Calculations on triclinic C<sub>14</sub>H<sub>12</sub>N<sub>4</sub>O<sub>3</sub> in #2 with r²SCAN+rVV10 yield an electron mass 2° off the [1−10] direction of 3.4 mₑ and an electron mass 8° off the [110] direction of 22 mₑ. With r²SCAN+rVV10, we obtain for α-titanium nitride bromide in #59 an electron m* (∥ a) of 0.23 mₑ and an electron mass parallel to the b-axis of 0.38 mₑ. With r²SCAN+rVV10, we obtain for orthorhombic NaTlO in #59 an electron mass parallel to the b-axis of 0.35 mₑ, an electron m* (∥ a) of 0.80 mₑ and a m<sub>e</sub>*[001] of 1.7 mₑ. Calculations on triclinic Se<sub>2</sub>O<sub>3</sub>F<sub>2</sub> in #2 with r²SCAN+rVV10 yield an effective mass of electrons at an angle of 17° to the normal of the ab plane of 1.6 mₑ, an electron mass 19° off the [110] direction of 3.9 mₑ and an electron mass 23° off the [1−10] direction of 8.4 mₑ. Calculations on C14H10Cl2N2O in P-1 with r²SCAN+rVV10 yield an electron mass 2° off the [110] direction of 3.3 mₑ and an effective mass of electrons at an angle of 2° to the normal of the ab plane of 37 mₑ. With r2SCAN, we obtain for triclinic Li<sub>6</sub>Ir<sub>2</sub>O<sub>7</sub> in #2 an electron effective mass along a direction 9° from [001] of 2.0 mₑ, an electron mass 4° off the [110] direction of 5.5 mₑ and an electron mass 15° off the [1−10] direction of 23 mₑ. With r2SCAN, we obtain for rhombohedral Fr<sub>2</sub>NaAlF<sub>6</sub> in #166 an in-plane (ab) electron effective mass of 0.42 mₑ and a m<sub>e</sub>*[001] of 0.40 mₑ. With r²SCAN+U, we obtain for Li2Mn3F8 in P-1 an electron mass 12° off the [111] direction of 0.57 mₑ, an effective mass of electrons at an angle of 16° to the normal of the ab plane of 0.58 mₑ and an electron mass 15° off the [1−10] direction of 0.60 mₑ. Calculations on orthorhombic Rb<sub>4</sub>Au<sub>2</sub>BiSb in #38 with r²SCAN+rVV10 yield an electron m* (∥ a) of 0.29 mₑ, an electron mass parallel to the b-axis of 0.54 mₑ and a m<sub>e</sub>*[001] of 0.73 mₑ. Calculations on monoclinic K<sub>2</sub>HgZn<sub>2</sub>Se<sub>4</sub> in #12 with r²SCAN+rVV10 yield an electron mass parallel to the b-axis of 0.48 mₑ, a m<sub>e</sub>*[001] of 0.72 mₑ and an electron effective mass perpendicular to the bc plane of 11 mₑ. Calculations on tetragonal Cs<sub>3</sub>BiBr<sub>6</sub> (cesium hexabromobismuthate(III)) in #84 with r²SCAN+rVV10 yield an in-plane (ab) electron effective mass of 1.5 mₑ and a m<sub>e</sub>*[001] of 0.45 mₑ. With r2SCAN, we obtain for trigonal CsRhPbH<sub>6</sub> in #156 an in-plane (ab) electron effective mass of 0.57 mₑ and a m<sub>e</sub>*[001] of 4.7 mₑ.